AlCl₃ adsorbed on Br-precovered (7.2 nm⁻²) Al-terminated Al₃Ta(110), 1.4 nm² surface supercell
functional: rev-vdW-DF2
remark: the surface itself rearranges; the layer has a lower arrangement that the search missed; may include a further rebuilding of the surface
net QTAIM charge on the adsorbate: -0.07 e
work function change upon adsorption, ΔΦ: 0.37 eV
harmonic ν_max of the adsorbate: 577 cm^-1

wurtzite GaN (space group P6₃mc), point defect Cd_Ga, charge -1, atom: N with 3 Ga at 1.89 to 1.90 Å and 1 Cd at 2.18 Å, 2.2 Å from the defect
functional: r2SCAN ΔSCF
remark: such values missed their lab check
N 1s binding energy shift with respect to the pristine bulk: -1.02 eV
initial-state contribution to the N 1s core-level shift relative to the perfect crystal: -0.99 eV
core-hole screening component of the nitrogen 1s XPS chemical shift vs. the defect-free crystal: -0.03 eV

W (space group Pm3̄n), point defect Cᵢ, lowest-energy site, C coordinated by 5 W
functional: DFT (r2SCAN)
QTAIM atomic charge q(C): -1.50 e
C Bader volume: 9.0 Å3

RuSi (space group Pm3̄m), point defect Sb_Ru
functional: PBEsol on r2SCAN geometries
remark: not checked against measurements; may not be converged with the cell's size
solution energy of Sb relative to bulk Sb and bulk Ru: 6.48 eV

a single Ir adatom at an A step (with a square microfacet) of Ti(0001)
functional: DFT (PBEsol)
remark: the same calculation in r2SCAN+rVV10 missed its lab check on barriers; the adatom is metastable, as it's lower once it enters or rearranges the surface; the program warned about an electronic state
E_a for hopping on the upper terrace: 0.365 eV
interlayer hopping barrier E_a, upper step edge → lower terrace: 0.611 eV
activation energy for step descent via the exchange mechanism, starting at the upper edge: 0.370 eV

amorphous gallium-zinc oxide (5:1 Ga:Zn), O atom (bonded to 3 Ga; 3.31 Å from the defect) at an O vacancy (charge 0; the missing O was bonded to 3 Ga and 1 Zn; nearest metals Ga at 1.4 Å, Ga at 1.8 Å, Zn at 2.6 Å, Ga at 2.8 Å and Ga at 3.5 Å)
functional: DFT (r2SCAN)
remark: not checked against measurements; a learned potential made the glass; includes a lasting rearrangement of the glass; with the core hole its sign may differ
initial-state O 1s core-level binding energy shift relative to the O average in the defect-free film: -0.42 eV
initial-state O 1s core-level binding energy shift relative to the same atom in the defect-free structure: -0.35 eV

lone Ru adatom at a step of V(110) whose edge runs along a close-packed row
functional: RPBE
remark: the same calculation in r2SCAN+rVV10 missed its lab check on barriers; the program warned about an electronic state
interlayer hopping barrier E_a, upper step edge → lower terrace: 1.541 eV
activation energy for step descent via the exchange mechanism, starting at the upper edge: 0.354 eV

amorphous indium gallium zinc oxide with an atomic ratio of In:Ga:Zn = 3:1:2, O atom (bonded to 3 In and 1 Zn; 2.65 Å from the defect) at an O vacancy (charge +2; the missing O was bonded to 2 In and 1 Zn; nearest metals Zn at 2.2 Å, In at 2.3 Å, In at 2.4 Å, Zn at 2.7 Å and In at 3.0 Å)
functional: DFT (r2SCAN)
remark: such values missed their lab check; a learned potential made the glass; includes a lasting rearrangement of the glass
nuclear quadrupole coupling constant C_Q of ¹⁷O: 3.25 MHz
asymmetry parameter η of the electric field gradient tensor: 0.82

wurtzite AlN (space group P6₃mc), v_Al-Zn_Al associate, M_tot = 2 μ_B at q = -2, M_tot = 1 μ_B at q = -3, metastable state at q = -3
functional: DD-r2SCAN
remark: the pair isn't bound at some charges; such values missed their lab check
E_em for electron capture at q = -2 (vertical, if radiative): 2.27 eV
Franck-Condon photoionization energy for electron release from charge -3: 3.91 eV
vertical PL energy, valence band hole captured by the defect at q = -3: 2.73 eV
E_abs for hole photoemission to the valence band from q = -2 (vertical): 4.38 eV

breaking of the germanium-hydrogen bond in Ge(SiH₃)₃-H (a molecular model of SiGe) by the F⁻ ion in water, direct mechanism with no adduct intermediate, 3 additional explicit waters, etchant concentration 1 mol/L
functional: ωB97M-V/C-PCM//B3LYP-D4
remark: this method missed its lab check; a lower path may exist; ωB97M-V's barriers for Ge and SiGe are far above those from measured etch rates
common logarithm of the transition-state theory (TST) rate per bond per second in 1 molar etchant at 25 °C: -19.6

TaSi₂ (space group P6₂22), freestanding [21̄1̄0]-oriented nanowire, 0.59 nm in diameter,, 9 atoms/cell, cell formula Ta₃Si₆, 300 K, I ∥ wire axis
functional: PBEsol on rescaled r2SCAN geometries
remark: not checked against measurements; partly reconstructed from the ideal cut
Sharvin conductance at a Fermi-level offset of -0.2 eV: 2.99 G₀
Sharvin conductance at a Fermi-level offset of -0.1 eV: 1.43 G₀
Sharvin conductance at a Fermi-level offset of +0.1 eV: 1.01 G₀
Sharvin conductance at a Fermi-level offset of +0.2 eV: 1.40 G₀

the aqueous cleavage of the Si-O bond of Si(OH)F2-OH by HF2⁻, 3 further explicit waters, etchant at 1 mol/L, associative path
functional: LC-ωPBE-D3(BJ)/SMD//B3LYP-D4
remark: this method missed its lab check; the change with temperature is unreliable
common logarithm of the transition-state theory (TST) rate per bond per second in 1 molar etchant at 80 °C: 7.0

dimer-reconstructed Si₀.₅Ge₀.₅(100) bearing OH on Si and H on Ge in all dimers, in an alternating left-right pattern along the row, surface Si atom (bonded to O, Si and Ge, and to F of the adsorbate; 1.5 Å below the adsorbate-free surface's top heavy atom) beside reacted XeF2 (split into Xe (with no bond to the surface), F (on Ge) and F (on Si)), adsorbed at a surface density of 0.82 × 10¹⁴ per cm²
functional: PBEsol ΔSCF on r2SCAN+rVV10 geometries
remark: its lab check passed, but had no case like this; one random arrangement of the alloy; other products may be lower
Si 2p3/2 core ionization energy (relative to the vacuum level of the surface with no adsorbate, calibrated using one experimental peak): 105.45 eV
Si 2p3/2 binding energy shift relative to the substrate peak: 1.69 eV

cassiterite (SnO₂), point defect Al_Sn
functional: DFT (r2SCAN)
remark: this charge state isn't settled
nearest-neighbour distance d_NN of Al (neighbour: O), charge +3: 1.74 Å
Al displacement from the ideal lattice site, charge state +3: 0.65 Å

hydroxylated (010) surface of β-Ga₂O₃ with OH densities of 5.8 nm⁻² (terminal) and 5.8 nm⁻² (bridging), O atom (in C4H10AlO; bonded to C and Al, and to Ga of the surface; accepting an H bond from O) of the adsorbed product of the step O-H* + AlMe2(OiPr) → O-AlMe(OiPr)* + CH4, adsorbed at a surface density of 0.73 × 10¹⁴ per cm²
functional: PBEsol ΔSCF on r2SCAN+rVV10 geometries
remark: its lab check passed, but had no case like this; the product may have lower forms
O 1s core ionization energy (relative to the vacuum level of the surface with no adsorbate, calibrated using one experimental peak): 536.62 eV
O 1s binding energy shift relative to the substrate peak: 0.85 eV

amorphous indium-gallium oxide (2:1 In:Ga), In atom (bonded to 5 O; 3.84 Å from the defect) at an O vacancy holding one H (charge -1; as H on metal; the missing O was bonded to 2 In and 1 Ga; nearest metals In at 1.6 Å, Ga at 1.8 Å, In at 2.2 Å, In at 3.5 Å and In at 3.5 Å)
functional: LAK on r2SCAN geometries
remark: such values missed their lab check, which had only other elements; a learned potential made the glass; it may ionize in a larger cell; metals trap two of the electrons, and in HSE06 such forms are almost never as stable as charge +1
C_Q (e²qQ/h) of ¹¹⁵In: 180 MHz

ordered Hf₀.₅Zr₀.₅O₂ (space group Pc), Hᵢ-Ga_Hf associate, polar orthorhombic phase, Hf and Zr in alternate (001) planes, charge +1, spin 1/2, about C1 symmetry, nucleus: Hf with 7 O at 2.02 to 2.23 Å, 2.02 Å from the atom with the most spin
functional: PBEsol on HSE06 geometries
remark: a lower, rearranged state exists; the isotropic part lacks core polarization
¹⁷⁷Hf isotropic hyperfine parameter a_iso: -19.8 MHz
¹⁷⁷Hf dipolar HFC A_dip (A∥ = A_iso + 2A_dip): 0.29 MHz

α-cristobalite SiO₂(101) surface with 4.9 single silanol groups per nm², band of the bend of OH bonded to Hf (mixed with the bend of OH bonded to Hf and Si; one mode per cell) at the reacting site after the step Hf-O-H* + Hf(NMe2)4 → Hf-O-Hf(NMe2)3* + HNMe2 (earlier: HfCl4 binds at O-H and loses Cl as HCl, then H2O replaces the grafted group's Cl with OH, releasing HCl (three times)), 1.6 nm² supercell
functional: rev-vdW-DF2
remark: such values missed their lab check in r2SCAN+rVV10; the product may have lower forms; less sure, as it couples to atoms that were held
band position (harmonic approximation): 559 cm^-1

the sublimation 2 CdBr2(s) → Cd2Br4(g), layered structure, space group R-3m, 1 formula unit per primitive cell
functional: r2SCAN-D4//rev-vdW-DF2
remark: the same calculation in rev-vdW-DF2 missed its lab check on differences between like compounds; the volume may be wrong, to judge by measurements
sublimation energy excluding zero-point and thermal contributions: 244.5 kJ/mol
solid-to-gas enthalpy change at 298 K: 239.8 kJ/mol

amorphous indium gallium zinc oxide with an atomic ratio of In:Ga:Zn = 2:1:3, O atom (neighbours Ga at 1.84 Å (which has 4 O), Zn at 1.87 Å (4 O), In at 2.19 Å (6 O); 2.65 Å from the defect) at an O vacancy (charge +2; the missing O was bonded to 2 In and 1 Zn; nearest metals In at 2.3 Å, In at 2.5 Å, Zn at 2.8 Å, Ga at 2.9 Å and Ga at 3.0 Å)
functional: r2SCAN with a full core hole
remark: such values missed their lab check; a learned potential made the glass
oxygen K-edge absorption threshold shift ΔE relative to the same atom in the absence of the defect: -0.40 eV
O K-edge XANES centroid shift (same atom, with defect minus without): 0.37 eV

reaction Al(N(CH3)2)(acac)* → Al(acac)* + N(CH3)2* on Al-terminated Ni2Al3(10-11), acac: acetylacetonate
functional: rev-vdW-DF2
remark: this method missed its lab check
activation barrier relative to the adsorbed reactant: 0.68 eV

β-Si3N4(0001) with 6.0 NH2 and 6.0 NH per nm², Si atom (in Cl4Si2; bonded to Cl and Si, and to N of the surface) of the adsorbed product of the step N-Si(SiCl3)Cl2* + H → N-Si(SiCl3)Cl* + HCl (earlier: Si2Cl6 binds at N-H and loses Cl as HCl; SiCl3 = trichlorosilyl), coverage 0.67 per nm²
functional: r2SCAN on r2SCAN+rVV10 geometries
remark: the product may have lower forms
atoms-in-molecules (AIM) charge on Si in the ground state: 1.71 e
ground-state μ_spin(Si): 0.23 Bohr magnetons

VSi₂ (space group P6₂22), N at a vacancy trap on the Si sublattice, relative to the vacancy-free host, N adjacent to 1 Si and 3 V, NH₃ as N source and H₂ as by-product, pure Si as reservoir for the removed Si
functional: DFT (r2SCAN)
remark: not checked against measurements
heat of solution without zero-point correction: 3.56 eV
ZPE-corrected solution energy: 3.13 eV

amorphous InGaZnO₄ surface with 6.9 OH groups per nm², band of the O-H stretch of hydrogen-bonded OH bonded to Ga and In (one mode per cell) at the reacting site before the step O-H* + O-SiMe2(NMe2)* → (O)2SiMe2* + HNMe2 (earlier: SiMe2(NMe2)2 binds at O-H and loses NMe2 as HNMe2), 1.2 nm² supercell
functional: r2SCAN+rVV10
remark: not checked against measurements; one small patch, and a learned potential made the glass
IR band intensity per simulation cell (electric field along the surface normal): 740 km/mol